Computed values

When a free-standing (011) film of 8 cation layers cut from polar orthorhombic (Pca21) ZrO2 (polar axis c, 1×2 cell, with 1 × (O²⁻ added on the positive face and O²⁻ taken off on the negative face) per 76 Å² cell) is calculated with LDA on r2SCAN+rVV10 geometries (remark: not checked against measurements; the bare film is only metastable), the (E − E_bare)/N for N charge pairs placed on the film's surfaces is -1.091 eV.
When an unsupported (001) nanosheet comprising 6 cationic layers of t-HfO2 (P42/nmc) (top and bottom surfaces each with 1 HCl added per 25 Å², Miller indices of the 3.6 × 3.6 × 5.2 Å cell) is calculated with HSE06 on r2SCAN+rVV10 geometries (remark: not checked against measurements; the film left that phase as it relaxed, and what it became depends on the search; the bare film is only metastable), the adsorption energy per HCl relative to the bare film (negative if favorable) is -2.031 eV.